Computed values

tetragonal LuAsSe (P4/nmm, #129)
functional: rev-vdW-DF2
mean atomic volume: 21.0 A^3/atom